DFT results

HoPt5Si [P4/mmm, no. 123] by DFT-r2SCAN => density 16.98 g/cm³, energy above competing phases -24 meV/atom, states at Fermi level 0.23 per eV per atom
Al2SbP [I-42d, no. 122] by DFT-r2SCAN => density 3.49 g/cm³, energy above competing phases 39 meV/atom, cohesive energy 3.75 eV/atom
Zn2SnSiP4 [I-4, no. 82] by DFT-r2SCAN => density 4.03 g/cm³, energy above competing phases 9 meV/atom, cohesive energy 3.38 eV/atom
Fe2O2(TeO3) [P2_1/c, no. 14] by r2SCAN+U => density 5.25 g/cm³, energy above competing phases 1 meV/atom
Ba2NF [R-3m, no. 166] by DFT-r2SCAN => density 5.57 g/cm³, energy above competing phases -3 meV/atom, cohesive energy 4.40 eV/atom
Ti2Sn3 [Cmce, no. 64] by DFT-r2SCAN => density 7.17 g/cm³, energy above competing phases -12 meV/atom, cohesive energy 4.13 eV/atom, states at Fermi level 0.39 per eV per atom
PmCu [Cmcm, no. 63] by DFT-r2SCAN => density 7.54 g/cm³, energy above competing phases 14 meV/atom, states at Fermi level 0.76 per eV per atom
Co3PdTe8 [C2/m, no. 12] by r2SCAN+rVV10 => density 7.79 g/cm³, energy above competing phases 18 meV/atom, cohesive energy 3.47 eV/atom, states at Fermi level 0.39 per eV per atom